1. SrCaZr2O6 (I-42m): DFT (PBEsol) hole conductivity effective mass (directional harmonic mean) 0.957 m0
2. Al (P6/mmm): DFT (PBEsol) DOS(EF) 0.448 states/eV per atom, total energy with respect to the face-centered cubic phase 119.7 meV/atom
3. AgCu (#123): DFT (PBEsol) bulk modulus K 142 GPa
4. SrPbGeO4 (P212121), +0.75% biaxial strain in the (010) plane: DFT (PBE) lattice parameter a 6.136 Å, cell parameter along the b axis 7.388 Å, unit cell dimension c 10.17 Å, ρ_calc 6.216 g/cm3, average nearest-neighbor distance ⟨dNN⟩ 1.958 Å, shortest bond length from O to its first coordination sphere 1.767 Å
5. W3ReSe8 (#187): PBE+D3(BJ) spin polarisation of the electronic states near the Fermi level 14.63 %, largest atomic spin magnetic moment 0.280 Bohr magnetons
6. YHfN2 (#123): DFT (PBEsol) theoretical VBM–CBM gap 0.0 eV
7. Au3CuSn4 (#12), -3% biaxial strain in the (001) plane: DFT (PBE) volume per atom 22 Å³/atom
8. Ca2HfMnBi4 (#115), +1.5% biaxial strain in the (001) plane, other dimensions held: DFT (PBEsol) electronic density of states near the Fermi level (within about 0.2 eV) 0.526 states/eV per atom, spin polarisation of the electronic states near the Fermi level -55.83 %, largest atomic spin magnetic moment 3.451 Bohr magnetons, elastic strain energy 4.156 meV/atom, average in-plane stress (tensile positive) 1.662 GPa
9. Y2Sc2InN5 (#1), P1 order with 53% unlike pairs: MACE-MPA-0 (machine-learned potential) energy relative to the C2/m ordering -5.780 meV/atom
10. orthorhombic dinickel germanide, -1.5% biaxial strain in the (001) plane: DFT (LDA) electronic density of states near the Fermi level (within about 0.4 eV) 0.494 states/eV per atom
11. epsilon-TiH2 (I4/mmm): LAK (remark: doubtful) Fermi velocity averaged over the Fermi surface 2.745 10⁵ m/s
12. HfZrTi2O8 (#8), -3% uniaxial strain along [010]: DFT (r2SCAN) lattice parameter a 12.89 Å, cell parameter along the b axis 3.753 Å, unit cell dimension c 6.812 Å, ρ_calc 5.222 g/cm3, average nearest-neighbor distance ⟨dNN⟩ 1.893 Å, shortest bond length from Ti to its first coordination sphere 1.748 Å
13. ZrSiC2 (#156), at 6 GPa: HSE06@PBE (remark: doubtful: the step to a band edge, which was taken from another method's bands, may not hold here) theoretical VBM–CBM gap 0.6 eV
14. TaTiCN (#160): DFT (PBE) electronic density of states near the Fermi level (within about 0.2 eV) 0.338 states/eV per atom, Fermi velocity averaged over the Fermi surface 6.567 10⁵ m/s
15. Ta2NbN3 (#189): DFT (PBEsol) DOS(EF) 0.124 states/eV per atom
16. Hf2CN (P4/mmm): DFT (PBE) (remark: doubtful) formation energy from the elements -1.4 eV/atom
17. LiMnSi2O6 (#15): DFT (r2SCAN) net magnetization 0.4 Bohr magnetons per atom
18. Mg2Ni3P (#166), +1.5% uniaxial strain along [0001], other dimensions held: DFT (PBE) electronic density of states near the Fermi level (within about 0.2 eV) 0.528 states/eV per atom, elastic strain energy 2.291 meV/atom, uniaxial normal stress (compression negative) 3.890 GPa
19. Y2O2Se (yttrium oxyselenide) (#139): DFT (LDA) theoretical lowest direct band-gap energy E_dir 2.454 eV
20. ordered Zn0.5Cd0.5Te (#123): PW91 electronic density of states near the Fermi level (within about 0.2 eV) 0.494 states/eV per atom, Fermi velocity averaged over the Fermi surface 5.062 10⁵ m/s
21. GeSe (germanium selenide), freestanding sheet, -1.5% biaxial strain in its plane: AM05 (remark: without LO-TO splitting) highest phonon wavenumber at q = 0 (without LO–TO splitting) 234 1/cm
22. Ag3HBr2 (#164): RPBE (remark: doubtful: the cell is unstable against strain in DFT) C11 35.38 GPa, C12 42.53 GPa, C13 35.52 GPa, C33 76.48 GPa, C44 13.05 GPa
23. TaMoN2 (#156): DFT (PBE) lattice parameter a 3.106 Å, unit cell dimension c 12.10 Å, ρ_calc 10.02 g/cm3, average nearest-neighbor distance ⟨dNN⟩ 1.971 Å
24. PtPdTeSe3 (#7), +2% biaxial strain in the (001) plane: rev-vdW-DF2 largest Te–ligand distance in the first coordination shell 2.639 Å, perpendicular strain ε⊥ along the (001) normal -0.737 %